Within PET-OMat-S (machine-learned potential), TiVO4 in Cmmm (+1.5% biaxial strain in the (100) plane, other dimensions held) is found to have a ΔE vs. the undeformed cell of 8.303 meV/atom and an avg. in-plane stress (+ = tension) of 8.145 GPa. Zr₂Ta₃C₅ in C2/m, #12 (+0.75% biaxial strain in the (001) plane) was studied in MACE-MPA-0 (machine-learned potential), where its ΔE vs. the undeformed cell equals 2.897 meV/atom and its avg. in-plane stress (+ = tension) equals 5.172 GPa. Within GGA-PBE, GeSi₂O₆ in C222, #21 (+2.4% biaxial strain in the (001) plane) is found to have a ΔE vs. the undeformed cell of 6.087 meV/atom and an avg. in-plane stress (+ = tension) of 2.762 GPa. Within GGA-PBE, chalcopyrite copper gallium telluride (+1.5% uniaxial strain along [001]) is found to have a ΔE vs. the undeformed cell of 0.846 meV/atom and a uniaxial stress (+ tensile, − compressive) of 0.668 GPa. Within SevenNet-0 (machine-learned potential), MgCo6Ge6 in P6/mmm (-1% biaxial strain in the (10-10) plane) is found to have a ΔE vs. the undeformed cell of 2.151 meV/atom and an avg. in-plane stress (+ = tension) of -2.672 GPa. Within SevenNet-0 (machine-learned potential), ZrTa₂C₃ in P2₁/m, #11 (-0.5% uniaxial strain along [001]) is found to have a ΔE vs. the undeformed cell of 0.234 meV/atom and a uniaxial stress (+ tensile, − compressive) of -1.268 GPa. Within PET-OMAD-S (machine-learned potential), orthorhombic nickel germanide (+1.5% biaxial strain in the (001) plane) is found to have a ΔE vs. the undeformed cell of 3.816 meV/atom and an avg. in-plane stress (+ = tension) of 3.008 GPa. Within GGA-PBE, NbN in I41md (-2.25% biaxial strain in the (001) plane, other dimensions held) is found to have a ΔE vs. the undeformed cell of 31.04 meV/atom and an avg. in-plane stress (+ = tension) of -20.88 GPa. fcc cobalt (+1% biaxial strain in the (110) plane) was studied in MACE-MPA-0 (machine-learned potential), where its ΔE vs. the undeformed cell equals 2.709 meV/atom and its avg. in-plane stress (+ = tension) equals 3.896 GPa. Within PET-OMat-S (machine-learned potential), HfZrAs₃Se in P4mm, #99 (+1% biaxial strain in the (110) plane) is found to have a ΔE vs. the undeformed cell of 2.909 meV/atom and an avg. in-plane stress (+ = tension) of 2.352 GPa. Within MACE-MPA-0+D3(BJ) (machine-learned potential), ordered Cd₀.₅Zn₀.₅SnO₃ in R3, #146 (-2.25% biaxial strain in the (10-10) plane) is found to have a ΔE vs. the undeformed cell of 8.531 meV/atom and an avg. in-plane stress (+ = tension) of -5.040 GPa. A sheet of V2S3Se (+4% biaxial strain in its plane) was studied in SevenNet-l3i5 (machine-learned potential), where its ΔE vs. the undeformed cell equals 34.69 meV/atom and its average in-plane stress σ2D (+ tensile, − compressive) equals 4.263 N/m. Within PET-OMat-S (machine-learned potential), AlBN₂ in P3m1, #156 (+3% biaxial strain in the (0001) plane, other dimensions held) is found to have a ΔE vs. the undeformed cell of 26.12 meV/atom and an avg. in-plane stress (+ = tension) of 15.72 GPa. Within GGA-PBE, YAuO₂ in P6₃/mmc, #194 (+1.5% biaxial strain in the (0001) plane) is found to have a ΔE vs. the undeformed cell of 3.541 meV/atom and an avg. in-plane stress (+ = tension) of 2.395 GPa. Within PET-OMAD-S+D3(BJ) (machine-learned potential), AlCl₃ (aluminum chloride) in C2/m, #12 (+1% uniaxial strain along [010], other dimensions held) is found to have a ΔE vs. the undeformed cell of 0.486 meV/atom and a uniaxial stress (+ tensile, − compressive) of 0.739 GPa. Fe₂Co₃Ni₃ in P4mm, #99 (+3% biaxial strain in the (110) plane) was studied in MACE-MPA-0 (machine-learned potential), where its ΔE vs. the undeformed cell equals 20.80 meV/atom and its avg. in-plane stress (+ = tension) equals 9.527 GPa.